compound  space group  system  method  result
Cu2ScAlO4  C2/m  -0.5% uniaxial strain along [010]  DFT-PBEsol  strain-induced change in total energy 0.224 meV per atom; longitudinal stress in uniaxial tension (+) or compression (−) -1.030 GPa
W₂MoO₉  Cmmm  +1.5% uniaxial strain along [001]  MACE-MPA-0 (machine-learned potential)  strain-induced change in total energy 5.249 meV per atom; longitudinal stress in uniaxial tension (+) or compression (−) 7.025 GPa
CuTaS3  Pnma  -2% biaxial strain in the (001) plane  DFT-PBEsol  strain-induced change in total energy 6.375 meV per atom; avg. in-plane stress (+ = tension) -2.634 GPa
KLiSe  P4/nmm  +0.8% uniaxial strain along [100]  PET-OMat-S (machine-learned potential)  strain-induced change in total energy 0.190 meV per atom; longitudinal stress in uniaxial tension (+) or compression (−) 0.313 GPa
WP  P6̄m2  +1.5% biaxial strain in the (0001) plane  PET-OMat-S (machine-learned potential)  strain-induced change in total energy 7.785 meV per atom; avg. in-plane stress (+ = tension) 5.585 GPa
ordered Si₀.₅Ge₀.₂₅Sn₀.₂₅  P4̄m2  -2% biaxial strain in the (001) plane  MS2  strain-induced change in total energy 8.576 meV per atom; avg. in-plane stress (+ = tension) -2.851 GPa
Zr₃Cu  Pm3̄m  -0.5% uniaxial strain along [111]  PET-OMat-S (machine-learned potential)  strain-induced change in total energy 0.126 meV per atom; longitudinal stress in uniaxial tension (+) or compression (−) -0.401 GPa
MgSiN₂  P3m1  +1% biaxial strain in the (0001) plane  SevenNet-l3i5 (machine-learned potential)  strain-induced change in total energy 2.702 meV per atom; avg. in-plane stress (+ = tension) 3.793 GPa
Na₂IrO₃  C2/m  +1.2% uniaxial strain along [010]  SevenNet-0 (machine-learned potential)  strain-induced change in total energy 0.572 meV per atom; longitudinal stress in uniaxial tension (+) or compression (−) 1.291 GPa
SnSi3C4  P3m1  +3% biaxial strain in the (0001) plane, other dimensions held  vdW-DF-cx  strain-induced change in total energy 31.47 meV per atom; avg. in-plane stress (+ = tension) 13.02 GPa
tetragonal Nb₄N₃  -  -2.4% biaxial strain in the (001) plane, other dimensions held  PET-OMAD-S (machine-learned potential)  strain-induced change in total energy 31.08 meV per atom; avg. in-plane stress (+ = tension) -19.13 GPa
Rh2O3(II)-type In₂O₃  -  +1.5% biaxial strain in the (001) plane  DFT-PBE  strain-induced change in total energy 4.375 meV per atom; avg. in-plane stress (+ = tension) 3.807 GPa